crystal & symmetry & system & method & remark & result & measured \\
\hline
Co2FeSi & Fm-3m & +1.5% uniaxial strain along [111] & DFT-PBEsol & - & magnetic moment 1.30 μB/atom & unstrained Co2FeSi (L2_1 Heusler, Fm-3m): saturation moment per atom = 1.5 μB \\
NbMnGaC & P-6m2 & - & PET-OMat-S (machine-learned potential) & - & formation enthalpy -0.32 eV/atom & - \\
Lu4Si3GeO14 & R-3m & - & MS-B86bl & doubtful: it includes the strain energy of another functional's geometry & formation enthalpy -2.84 eV/atom & - \\
TiWMoCo & Imm2 & - & DFT-HSE06 & doubtful: the cells may be in different spin or electronic states, so their differences needn't come from the stated change & average DOS within approximately ±0.2 eV of the Fermi level 0.564 states/eV per atom & - \\